Calculated properties

Within SevenNet-l3i5 (machine-learned potential), LuInAl₂O₆ (space group P4/mmm, no. 123) is found to have a lowest optical-branch frequency at the BZ center (negative for an imaginary mode) of -343.1 1/cm.
Within SevenNet-0 (machine-learned potential), MnAu₅Ag₂ (space group I4/mmm, no. 139) is found to have a lowest optical-branch frequency at the BZ center (negative for an imaginary mode) of 33.86 1/cm.
Within GGA-PBEsol, tetrataenite (FeNi) (pressure: 4 GPa) is found to have a lowest optical-branch frequency at the BZ center (negative for an imaginary mode) of 219.1 1/cm.
Within MACE-MPA-0+D3(BJ) (machine-learned potential), Ga₄Se₃S (space group P6₃mc, no. 186) is found to have a lowest optical-branch frequency at the BZ center (negative for an imaginary mode) of 13.94 1/cm.